Formula, Symmetry, Case, Method, Surface energy per unit area [J/m²]
In4GaPAs4, Cm, "(0 1 0) surface, 8.4 Å film", HSE06, 0.55